{"formula": "aluminium nitride (AlN)", "case": "B substituting for Al (B_Al), with the pure elements as reservoirs", "xc": "HSE06", "remark": "not checked against measurements", "formation energy with Fermi level in mid gap [eV]": 2.45, "most stable charge with Fermi level in mid gap [e]": 0.00, "formation energy with Fermi level at valence band top (charge 0) [eV]": 2.45}
{"formula": "α-Si3N4", "sg": "P31c", "case": "Sb on Si's site, on the 6c site with 4 N neighbours at a mean 1.74 Å, with the pure elements as reservoirs", "xc": "r²SCAN with HSE06 band edges", "remark": "not checked against measurements", "formation energy with Fermi level in mid gap [eV]": 6.57, "most stable charge with Fermi level in mid gap [e]": 1}
{"formula": "2H-tungsten(IV) selenide", "case": "Cl interstitial (Clᵢ), with the pure elements as reservoirs", "xc": "r²SCAN+rVV10 with HSE06 band edges", "remark": "a lower state may be missing; not converged with the cell's size; not checked against measurements", "formation energy with Fermi level in mid gap [eV]": 1.99, "most stable charge with Fermi level in mid gap [e]": -1}
{"formula": "β-MoSi2", "sg": "P6222", "case": "interstitial Cu, with the pure elements as reservoirs", "xc": "rev-vdW-DF2 with HSE06 band edges", "remark": "an unsure finite-size correction; a lower state may be missing; not checked against measurements", "formation energy with Fermi level in mid gap [eV]": 4.14, "most stable charge with Fermi level in mid gap [e]": 1}
{"formula": "1T-HfS2", "sg": "P-3m1", "case": "Ge on Hf's site, with the pure elements as reservoirs", "xc": "HSE06", "remark": "a hybrid suits this metal reservoir poorly; not checked against measurements", "formation energy with Fermi level in mid gap [eV]": 5.27, "most stable charge with Fermi level in mid gap [e]": 0.00, "formation energy with Fermi level at valence band top (charge +2) [eV]": 5.08, "formation energy with Fermi level at valence band top (charge 0) [eV]": 5.27, "formation energy with Fermi level at valence band top (charge -1) [eV]": 6.47, "formation energy with Fermi level at valence band top (charge -2) [eV]": 7.71}
{"formula": "ordered Ge₀.₂₅Si₀.₇₅", "sg": "P4̄m2, #115", "case": "Sn substituting for Ge (Sn_Ge), an ordered alloy, with the pure elements as reservoirs", "xc": "r²SCAN with HSE06 band edges", "remark": "not checked against measurements", "formation energy with Fermi level in mid gap [eV]": 0.58, "most stable charge with Fermi level in mid gap [e]": 0.00}
{"formula": "tellurantimony (diantimony tritelluride)", "case": "F interstitial (Fᵢ), with the pure elements as reservoirs", "xc": "HSE06", "remark": "an unsure finite-size correction; a lower state may be missing; not checked against measurements", "formation energy with Fermi level in mid gap [eV]": -2.29, "most stable charge with Fermi level in mid gap [e]": -1, "formation energy with Fermi level at valence band top (charge -1) [eV]": -2.08}
{"formula": "rhombohedral barium metatitanate", "case": "Ga substituting for Ba (Ga_Ba), with the pure elements as reservoirs", "xc": "r²SCAN with HSE06 band edges", "remark": "not checked against measurements", "formation energy with Fermi level in mid gap [eV]": 4.69, "most stable charge with Fermi level in mid gap [e]": 1}
{"formula": "2H-MoS2", "sg": "P63/mmc", "case": "Mn on Mo's site, with the pure elements as reservoirs", "xc": "rev-vdW-DF2 with HSE06 band edges", "remark": "not checked against measurements", "formation energy with Fermi level in mid gap [eV]": 1.76, "most stable charge with Fermi level in mid gap [e]": 0.00}
{"formula": "IGZO (ZnInGaO₄)", "sg": "R3m, #160", "case": "Al interstitial (Alᵢ), with the pure elements as reservoirs", "xc": "HSE06", "remark": "a lower state may be missing; the guest may have taken a host atom's site; not checked against measurements", "formation energy with Fermi level in mid gap [eV]": -4.17, "most stable charge with Fermi level in mid gap [e]": 3, "formation energy with Fermi level at valence band top (charge +3) [eV]": -8.72}
{"formula": "rhombohedral perovskite lanthanum aluminium oxide", "case": "As substituting for Al (As_Al), with the pure elements as reservoirs", "xc": "r²SCAN with HSE06 band edges", "remark": "not checked against measurements", "formation energy with Fermi level in mid gap [eV]": 6.03, "most stable charge with Fermi level in mid gap [e]": 2}
{"formula": "GeAsSe", "sg": "Pnna, #52", "case": "Na interstitial (Naᵢ), with the pure elements as reservoirs", "xc": "rev-vdW-DF2 with HSE06 band edges", "remark": "a lower state may be missing; not checked against measurements", "formation energy with Fermi level in mid gap [eV]": -1.14, "most stable charge with Fermi level in mid gap [e]": 1}